First-principles data

[PBE0-D3(BJ)] gas-phase reaction ZnCl(NMe2) → ZnHCl + MeN=CH2 (remark: not checked against measurements): one-step activation enthalpy at 298 K = 178.4 kJ mol⁻¹, molar entropy of activation for one step at 298 K and 1 bar = 0 J/(mol K)
[DFT (r2SCAN)] N dangling bond (backed by three Ga) near the interface of Si3N4 on the polar faces of GaN, 0.9 Å into the GaN from interface 2, the N face, (000-1), of GaN against Si3N4, total charge +1, reaction: N-H + H on an anion → bare N + H2 (remark: one path at one site in one model; an end point may not be fully relaxed; the path dips below its start; not checked against measurements): initial-state energy relative to an isolated neutral dangling bond, gas-phase H2 and a hole at the valence-band maximum of GaN = -3.43 eV
[PBEsol ΔSCF on r²SCAN+rVV10 geometries] dried amorphous SiO2 surface with strained, exposed Si and a free OH density of 1.4 nm⁻², C atom (bonded to 3 H and C; 0.9 Å above the adsorbate-free surface's top heavy atom) of intact adsorbed iPrOH, areal coverage of 0.69 per square nanometer (remark: not checked against measurements; one small patch, and a learned potential made the glass; the surface is metastable, as it has a lower form; at best metastable, as a reacted form is lower): core-level C 1s binding-energy shift (relative to C bonded to 3 H and C in gaseous iPrOH) = 0.60 eV
[PBE0-D3(BJ)/SMD//B3LYP-D4] the aqueous cleavage of the Si-Ge bond of Si(OH)3-GeH3 (a cluster model of SiGe) by F⁻, 3 further explicit waters, etchant at 1 mol/L, associative path (remark: this method missed its lab check): relative free energy of the product complex (PC) at 25 °C, with the sum of the isolated reactants set to zero = -55.4 kJ mol⁻¹
[DFT (r2SCAN)] bixbyite diindium trioxide in Ia-3, In-site vacancy (V_In), In sublattice position coordinated by 6 O atoms, mean separation 2.19 Å, total spin magnetization 3 μB (charge state +2), 2 μB (charge state +1) (remark: the same atoms are lower as another defect; the spin is unsure; one charge would lose its carrier to a band; the host also self-traps holes; such energies were too low in their lab check): vertical optical ionization energy, hole to the valence band, initial charge state +2 = 0.37 eV
[DFT (PBEsol)] cubic Al2Lu in Fd-3m, interstitial Al (Al_i) (remark: not checked against measurements): effective defect formation energy in the stoichiometric compound at 300 °C = 3.83 eV
[hybrid DFT (HSE06)] β-trisilicon tetranitride in P6_3/m, Cr incorporated on the Si sublattice (Cr_Si), charge -1, spin 3/2, about Cs symmetry, nucleus: N with 2 Si at 1.70 Å and 1 Cr at 1.89 Å, 1.89 Å from the atom with the most spin: PAW-sphere p spin population of the atom = -0.010 electrons
[ωB97X-D3(BJ)] intermediate formed when TaCl5 undergoes gas-phase ligand exchange with Al(C2H5)3 to yield Ta(C2H5)Cl4 and Al(C2H5)2Cl, in the singlet state, with the new bonds and those yet to be cleaved: S − S(separated reactants) at 298 K and 1 bar = -203.8 J/(mol K), r(Ta–H) for the extra bond linking the two reactants = 2.19 Å, Mayer bond order of the additional Ta–H bond between the two reactants = 0.14, sum of Hirshfeld charges on the atoms of the first reactant = 0.03 e
[transition-state theory on r²SCAN+rVV10] clean Pt(111) surface, tricarbonyl(2,3-dimethylbutadiene)ruthenium adsorbed, 1.07 nm² surface unit cell, gas-phase pressure of 10 Pa (remark: its electronic state is in doubt; the adsorbed molecule has a nearly broken bond): log10 of the equilibrium fractional coverage by the intact molecule at 250 °C, ignoring reactions = 0.0
[HISS] an O vacancy near the interface of amorphous Al2O3 on amorphous InGa3Zn2O8, 0.7 Å into the amorphous Al2O3 from interface 1, total charge 0, reaction: the O vacancy + H2 → 2 H on its cations (remark: one path at one site in one model; the reactants have a lower arrangement; not checked against measurements): E_IS relative to neutral site + H2(g) = 1.03 eV
[DFT (r2SCAN)] amorphous In-Ga-Zn oxide (In:Ga:Zn = 1:4:1), O atom (bonded to 1 In and 2 Ga; 2.40 Å from the defect) at interstitial H (charge -1; as a hydroxyl; nearest metals Ga at 2.4 Å, Ga at 2.4 Å, Ga at 2.5 Å, In at 2.7 Å and In at 2.9 Å) (remark: not checked against measurements; a learned potential made the glass; metals trap two of the electrons, and in HSE06 such forms are almost never as stable as charge +1; includes a lasting rearrangement of the glass; without the cell's charged background, about 0.2 eV higher per unit of positive charge; with the core hole its sign may differ): ΔE_B(O 1s, initial state) with respect to the pristine-film O average = 0.13 eV, defect-induced initial-state shift in the O 1s binding energy of the same atom = -0.35 eV
[rev-vdW-DF2//r²SCAN+rVV10] clean Mo(110) surface, reaction [C6H5N]H* + MoO2Br2 → [C6H5N]MoO2Br* + HBr at a full inhibitor layer of aniline (bound by aniline → C6H6N* + ½ H2; 2.6 per nm²), A = 1.54 nm² per cell (remark: not checked against measurements): E_TS relative to the separated reactants = 0.60 eV, activation energy from the adsorbed state = 1.50 eV, adsorbed-product state energy with respect to the isolated reactants = -0.24 eV, reaction energy from the separated reactants to the separated products = 0.15 eV
[r²SCAN-D4//ωB97X-D3(BJ)] the gas-phase dissociative ionization e⁻ + LaMeCl2 → LaCl2 + CH3⁺ + 2 e⁻ (remark: not checked against measurements): 0 K thermochemical threshold energy = 12.72 eV
[B2GP-PLYP-D3(BJ)//ωB97X-D3(BJ)] gaseous Mo(cod), name: (1,5-cyclooctadiene)molybdenum (remark: not checked against measurements): vertical ionization energy = 6.24 eV, electron affinity at the fixed neutral geometry = 0.42 eV
[optB88-vdW//r²SCAN+rVV10] clean W(110) surface, Mo(CO)6 adsorbed on a full inhibitor layer of N,N-dimethylaniline (bound by PhNMe2 → C8H10N* + ½ H2; 2.0 per nm²), A = 1.48 nm² per cell (remark: not checked against measurements): adsorption energy for molecular (undissociated) adsorption, negative if favourable = -0.61 eV
[r²SCAN+rVV10//rev-vdW-DF2] AlHBr* → AlBr* + H* on the Al-terminated Al3Ta(110) surface (remark: this method puts whole depositions too far uphill; the surface itself rearranges): reaction energy with each species adsorbed separately = 0.75 eV